MgSr5 (No. 189), (10-10) slab, 12.1 Å slab | HSE06 | calculated electronic band gap: 0.00 eV
Fe4Ge2Zr (No. 136) | PBEsol | magnetic moment: 0.53 μB per atom
Mo4NbSSe9 (No. 8) | HSE12s | calculated electronic band gap: 0.00 eV
Ca2HfO4 (Pbam), (100) surface, 11.4 Å film | mTASK | calculated electronic band gap: 4.77 eV
NiAu2Zn2, (001) film, about 11 Å thick (on the ordered crystal's own axes) | LDA | E_vac − EF: 4.19 eV
Pt6VW (No. 187), Ni substituting for Pt (site 2 of 2), 1/18 substitution | HSE06 | density of electronic states g(E) within roughly 0.4 eV on either side of the Fermi level: 0.431 states/eV per atom
Cs2TcBr6 (Fm-3m), (110) surface, 3.7 Å film | optB88-vdW (remark: doubtful: it includes the strain energy of another functional's geometry) | surface formation energy: 0.25 J/m²
O2Ru (No. 12), (001) slab, 10.8 Å slab | PBEsol | surface formation energy: 1.04 J/m²